DFT results

Crystal & System & Method & Remark & Result \\
\hline
amorphous InGaZnO$_{4}$ with 6.9 OH groups per square nanometer & reaction O-SiH2I* + H2O → O-SiH2(OH)* + HI (co-reactant's ligand exchange; following O-H* + SiH2I2 → O-SiH2I* + HI; the grafted Si is bonded to one O of the surface), 1.16 nm² cell & transition-state theory on RPBE//r²SCAN+rVV10 & r2SCAN+rVV10 missed its lab check on barriers; a higher saddle may lie on the way; a lower path may exist; one patch of a glass that a learned potential made; the products lie above the transition state & log10 of the rate constant of crossing the barrier in s⁻¹ (from an intermediate, 400 °C) 9.3 \\
2×1-reconstructed Si(001) with unrebonded SB steps, otherwise H-terminated & reaction SiH2Cl* + H* → SiH2* + HCl(g) (elimination from an adsorbed fragment; the group's Cl leaves with the other site's H) at two neighbouring atoms of a step's edge (Si-SiH2Cl and Si-H), 4.73 nm² cell & transition-state theory on HSE06-D3(BJ)//r²SCAN+rVV10 with a CCSD(T) cluster correction & not checked against measurements; a lower path may exist; the products lie above the transition state & log10 of the rate constant of crossing the barrier in s⁻¹ (400 °C) -11.2; log10 of the rate constant of crossing the barrier in s⁻¹ (600 °C) -5.7; log10 of the rate constant of crossing the barrier in s⁻¹ (800 °C) -2.2; log10 of the rate constant of crossing the barrier in s⁻¹ (1000 °C) 0.2 \\
SiO$_{2}$(101) surface (α-cristobalite) bearing 4.9 OH/nm² as single silanols & reaction O-Mo(NMe2)3* → O-MoH(NMe2)2* + MeN=CH2 (β-hydride elimination; following O-H* + Mo(NMe2)4 → O-Mo(NMe2)3* + HNMe2; the grafted Mo is bonded to one O of the surface), 1.63 nm² cell & transition-state theory on rev-vdW-DF2//r²SCAN+rVV10 & not checked against measurements; the products lie above the transition state & log10 of the rate constant of crossing the barrier in s⁻¹ (100 °C) 3.7; log10 of the rate constant of crossing the barrier in s⁻¹ (200 °C) 5.5; log10 of the rate constant of crossing the barrier in s⁻¹ (300 °C) 6.8; log10 of the rate constant of crossing the barrier in s⁻¹ (400 °C) 7.6 \\
pristine Ir(111) surface & reaction C5H5* + H* → CpH (ligand's removal by adsorbed hydrogen; following CpH → C5H5* + H*), 1.02 nm² cell & transition-state theory on rev-vdW-DF2//r²SCAN+rVV10 & not checked against measurements; the products lie above the transition state & log10 of the rate constant of crossing the barrier in s⁻¹ (100 °C) 1.4; log10 of the rate constant of crossing the barrier in s⁻¹ (200 °C) 3.8; log10 of the rate constant of crossing the barrier in s⁻¹ (300 °C) 5.4; log10 of the rate constant of crossing the barrier in s⁻¹ (400 °C) 6.5 \\
otherwise H-covered Si(001)-2×1, with its top three layers of Ge & reaction Cl* + H* → HCl(g) (recombinative desorption) with one atom from each of two neighbouring top atoms that aren't dimerised (GeH-Cl and GeH-H), 2.36 nm² cell & transition-state theory on RPBE//r²SCAN+rVV10 & r2SCAN+rVV10 missed its lab check on barriers; a lower path may exist & log10 of the rate constant of crossing the barrier in s⁻¹ (400 °C) 1.7; log10 of the rate constant of crossing the barrier in s⁻¹ (600 °C) 4.4; log10 of the rate constant of crossing the barrier in s⁻¹ (800 °C) 6.1; log10 of the rate constant of crossing the barrier in s⁻¹ (1000 °C) 7.2 \\
(2×1)-reconstructed Ge(100) surface with each dimer atom capped by a single H & etch step (*Ge)2(*GeH)GeH + HF(g) + H2O(g) → (*Ge)2(*GeH)GeF + H2(g) + H2O(g) (HF replacing H, with H2O as the proton's relay), 1.28 nm² cell & transition-state theory on HSE06-D3(BJ)//r²SCAN+rVV10 with a CCSD(T) cluster correction & r2SCAN+rVV10 missed its lab check on barriers & log10 of the rate constant of crossing the barrier in s⁻¹ (from the adsorbed state, 25 °C) -18.4; log10 of the rate constant of crossing the barrier in s⁻¹ (from the adsorbed state, 250 °C) -5.3; log10 of the rate constant of crossing the barrier in s⁻¹ (from the adsorbed state, 600 °C) 1.7 \\
Si(001)-(2×1) with spectator H adatoms and a single Sb atom in the closest equivalent top-layer site without a direct bond to the reaction site & reaction Cl* + H* → HCl(g) (recombinative desorption) at the two atoms of one dimer (Si-Cl and Si-H), no H on Sb, 2.36 nm² cell & transition-state theory on rev-vdW-DF2//r²SCAN+rVV10 & r2SCAN+rVV10 missed its lab check on barriers; the products lie above the transition state; the saddle may be that of another motion & log10 of the rate constant of crossing the barrier in s⁻¹ (400 °C) -4.4; log10 of the rate constant of crossing the barrier in s⁻¹ (600 °C) 0.0; log10 of the rate constant of crossing the barrier in s⁻¹ (800 °C) 2.8; log10 of the rate constant of crossing the barrier in s⁻¹ (1000 °C) 4.7 \\
(0001) surface of β-Si$_{3}$N$_{4}$ covered by 6.0 NH$_{2}$ and 6.0 NH per nm² & reaction N-H* + SiH2Cl2 → N-SiH2Cl* + HCl (first ligand exchange), 1.50 nm² cell & transition-state theory on HSE06-D3(BJ)//r²SCAN+rVV10 & r2SCAN+rVV10 missed its lab check on barriers; the products lie above the transition state; the saddle may be that of another motion & log10 of the rate constant of crossing the barrier in s⁻¹ (from the adsorbed state, 300 °C) 9.6; log10 of the rate constant of crossing the barrier in s⁻¹ (from the adsorbed state, 400 °C) 10.0 \\
fluorinated α-Al$_{2}$O$_{3}$ (0001) surface with an F coverage of 15.3 nm⁻² & ligand transfer F* + Si(CH3)4 → CH3* + SiF(CH3)3, which hands CH3 to a top Al atom (originally bonded to 3 O and 3 F), 1.37 nm² cell & transition-state theory on HSE06-D3(BJ)//r²SCAN+rVV10 & r2SCAN+rVV10 missed its lab check on barriers; a surface atom is also pulled from its site & log10 of the rate constant of crossing the barrier in s⁻¹ (from the adsorbed state, 150 °C) -27.9; log10 of the rate constant of crossing the barrier in s⁻¹ (from the adsorbed state, 250 °C) -20.0; log10 of the rate constant of crossing the barrier in s⁻¹ (from the adsorbed state, 350 °C) -14.6 \\
hydrogen-terminated GaN(0001) surface & reaction H* + H* → H2(g) (recombinative desorption) at two neighbouring top atoms (In-H and Ga-H), H on three top atoms in four, 1.05 nm² cell & transition-state theory on ωB97M-V//r²SCAN+rVV10 & r2SCAN+rVV10 missed its lab check on barriers; the products lie above the transition state & log10 of the rate constant of crossing the barrier in s⁻¹ (700 °C) 3.6; log10 of the rate constant of crossing the barrier in s⁻¹ (900 °C) 5.2; log10 of the rate constant of crossing the barrier in s⁻¹ (1100 °C) 6.4 \\
Si$_{0.75}$Ge$_{0.25}$(001) 2×1 surface with spectator H adatoms away from the reaction site & reaction SiHCl3(g) → SiHCl2* + Cl* (dissociative adsorption) at the two atoms of one dimer (bare Si and bare Si), 2.41 nm² cell & transition-state theory on rev-vdW-DF2//r²SCAN+rVV10 & r2SCAN+rVV10 missed its lab check on barriers; one random arrangement of the alloy & log10 of the rate constant of crossing the barrier in s⁻¹ (from the adsorbed state, 800 °C) 10.9; log10 of the rate constant of crossing the barrier in s⁻¹ (from the adsorbed state, 1000 °C) 11.0 \\
adsorbate-free Si(001)-(2×1) strained biaxially by +3.0% in the surface plane & reaction As (second layer) + Si (top layer) → As (top layer) + Si (second layer) (direct exchange between the top two layers; the two bonded atoms swap places directly, with no adatom or vacancy to help), 2.51 nm² cell & transition-state theory on HSE06-D3(BJ)//r²SCAN+rVV10 & not checked against measurements; a bare dimer is flat rather than buckled in some state; a higher saddle may lie on the way; a structure isn't fully relaxed; its electronic state is in doubt; on this stretched face a flat dimer may be lower & log10 of the rate constant of crossing the barrier in s⁻¹ (400 °C) 2.3; log10 of the rate constant of crossing the barrier in s⁻¹ (600 °C) 4.8; log10 of the rate constant of crossing the barrier in s⁻¹ (800 °C) 6.3; log10 of the rate constant of crossing the barrier in s⁻¹ (1000 °C) 7.4 \\